Q: What does scalar-relativistic r2SCAN give for a free pair of neutral boron and nickel atoms (energetically most favorable electronic state identified)?
A: The E(HOMO) at a distance of 0.1 Å is -5.67 eV, the E(HOMO) at a distance of 0.125 Å is -5.59 eV, the E(HOMO) at a distance of 0.15 Å is -5.49 eV, the E(HOMO) at a distance of 0.2 Å is -5.22 eV, the E(HOMO) at a distance of 0.25 Å is -5.03 eV and the E(HOMO) at a distance of 0.3 Å is -4.95 eV.